formula; system; theory; remark; infrared band strength per cell for out-of-plane polarisation [km/mol]
α-cristobalite SiO2(101) with 4.9 single silanols per nm²; "band of the bend of CH bonded to two C and Ru (mixed with the Si-O stretch of OH bonded to Ru and Si; the 5th highest in wavenumber of 5 such; 7 modes per cell) at the reacting site before the step O-Ru(C5H5)* + H2O → O-Ru(OH)* + CpH (earlier: RuCp2 binds at O-H and loses Cp as CpH), 1.6 nm² cell"; rev-vdW-DF2; not checked against measurements; 83